Calculated properties

We ran transition-state theory on optB88-vdW//r2SCAN+rVV10 on HfCl4 adsorbed on a full inhibitor layer of 1,2,4-triazole (bound by triazole + OH* → C2H2N3* + H2O; 4.2 per nm²) on amorphous HfO2 with 6.7 OH/nm² (1.19 nm² slab cell, gas phase at 10 Pa) (remark: not checked against measurements; one patch of a glass that a learned potential made; with estimated vibrations) and found that its log10 θeq of the intact molecule at 250 °C, neglecting reactions is -0.5.
We ran transition-state theory on rev-vdW-DF2//r2SCAN+rVV10 on bis(ethylcyclopentadienyl)ruthenium adsorbed on a full inhibitor layer of benzoic acid (bound by PhCOOH + OH* → C7H5O2* + H2O; 3.4 per nm²), less one molecule per cell, on amorphous SiO2 with 4.1 OH/nm² (1.45 nm² slab cell, gas phase at 10 Pa) (remark: not checked against measurements; one patch of a glass that a learned potential made; the slab has a lower form; with estimated vibrations) and found that its log10 θeq of the intact molecule at 250 °C, neglecting reactions is -4.3.
When (1,3-cyclohexadiene)(methylcyclopentadienyl)iridium adsorbed on a full inhibitor layer of aniline (bound by aniline → C6H6N* + ½ H2; 5.4 per nm²) on bare Cu(111) slab (1.48 nm² slab cell, gas phase at 10 Pa) is calculated with transition-state theory on optB88-vdW//r2SCAN+rVV10 (remark: not checked against measurements; with estimated vibrations), the log10 θeq of the intact molecule at 250 °C, neglecting reactions is -9.0.
We ran transition-state theory on r2SCAN+rVV10 on (cyclopentadienyl)tris(dimethylamido)hafnium adsorbed on a full inhibitor layer of 1-octanethiol (bound by OctSH → C8H17S* + ½ H2; 5.7 per nm²) on bare Ru(0001) (1.57 nm² cell, gas at 10 Pa) (remark: not checked against measurements; with estimated vibrations) and found that its log10 θeq of the intact molecule at 250 °C, neglecting reactions is -11.1.
We ran transition-state theory on optB88-vdW//r2SCAN+rVV10 on bis(ethylcyclopentadienyl)ruthenium adsorbed on a full inhibitor layer of 3-hexyne (bound by hexyne + H* → C6H11*; 3.1 per nm²), less one molecule per cell, on TiN(111) + 1 ML O (next-layer N sites) + 1/3 ML H (on O) (1.62 nm² slab cell, gas phase at 10 Pa) (remark: not checked against measurements; with estimated vibrations) and found that its log10 θeq of the intact molecule at 250 °C, neglecting reactions is -8.0.
When dimethylbis(methylcyclopentadienyl)hafnium adsorbed on a full inhibitor layer of bis(dimethylamino)dimethylsilane (bound by SiMe2(NMe2)2 → SiC4H12N* + C2H6N*; 1.3 per nm²), less one molecule per cell, on bare W(110) slab (1.48 nm² slab cell, gas phase at 10 Pa) is calculated with transition-state theory on rev-vdW-DF2//r2SCAN+rVV10 (remark: not checked against measurements; the inhibitors move aside, over an unknown barrier; with estimated vibrations), the log10 θeq of the intact molecule at 250 °C, neglecting reactions is 0.0.